rev-vdW-DF2//r2SCAN+rVV10 predicts that the reaction Ru(acac)3 → Ru(acac)2* + acac* (Ru(acac)3 = tris(acetylacetonato)ruthenium) at a full inhibitor layer of butanethiol (bound by BuSH → C4H9S* + ½ H2; 5.7 per nm²), less one molecule per cell, on clean ruthenium (0001) surface (1.57 nm² supercell) (remark: not checked against measurements; a structure isn't fully relaxed; a surface atom is drawn up, over an unknown barrier; from a constrained structure, not a true saddle) has a transition-state level, with the zero of energy at the separated reactants of 5.57 eV, an activation energy from the adsorbed state of 6.38 eV and a change in transition-state energy on inhibition, inhibited minus uninhibited, most favourable site on each surface of 8.69 eV.
rev-vdW-DF2//r2SCAN+rVV10 predicts that the reaction [C9H15N2]* + Ru(tmm)(CO)3 → [C9H15N2]Ru(tmm)(CO)2* + CO (Ru(tmm)(CO)3 = tricarbonyl(trimethylenemethane)ruthenium) at a full inhibitor layer of 1,3-diisopropylimidazol-2-ylidene (bound by IiPr → C9H15N2* + ½ H2; 1.7 per nm²) on bare TiN(100) (1.78 nm² cell) (remark: not checked against measurements; from a constrained structure, not a true saddle; its electronic state is in doubt) has a transition-state level, with the zero of energy at the separated reactants of 3.92 eV and an activation energy from the adsorbed state of 4.59 eV.
r2SCAN+rVV10 predicts that the reaction O-H* + Ru(acac)2(CO)2 → O-Ru(acac)(CO)2* + Hacac (Ru(acac)2(CO)2 = bis(acetylacetonato)dicarbonylruthenium) at a full inhibitor layer of bis(dimethylamino)dimethylsilane (bound by SiMe2(NMe2)2 + H* → SiC4H12N* + C2H7N; 2.1 per nm²) on a-SiO<sub>2</sub> (4.1 OH/nm²) (1.45 nm² supercell) (remark: not checked against measurements; one patch of a glass that a learned potential made; the slab has a lower form; the top may be a constrained point on the way into the layer) has a transition-state level, with the zero of energy at the separated reactants of 1.20 eV and a change in transition-state energy on inhibition, inhibited minus uninhibited, most favourable site on each surface of 1.41 eV.
r2SCAN+rVV10 predicts that a full inhibitor layer of butanethiol (bound by BuSH + OH* → C4H9S* + H2O) on HfO<sub>2</sub>(-111) (monoclinic, hydroxylated, terminal OH 2.3/nm², bridging OH 2.3/nm²) (1.31 nm² supercell, coverage of 3.8 molecules/nm²) (remark: this method missed its lab check on layers' densities and losses; the full layer is unfavourable at 200 °C and 100 Pa) has an average energy change of the reaction per molecule of -0.17 eV.